Calculated properties

Compound	Space group	Functional	Result
trigonal Al2GaN2Sb	P3m1	PET-OMat-S (machine-learned potential)	lowest optical phonon at the zone centre (negative if imaginary) 33.27 cm⁻¹
cubic AlTa	Pm-3m	PET-OMAD-S (machine-learned potential)	volume 16.4 Å³ per atom
tetragonal CGeSn2	P-4m2	optB88-vdW	density of states within about 0.2 eV of the Fermi level 0.141 states/eV per atom
trigonal CdHgTe2	P3m1	PET-MAD-S 1.6+D3(BJ) (machine-learned potential)	lowest optical phonon at the zone centre (negative if imaginary) 24.23 cm⁻¹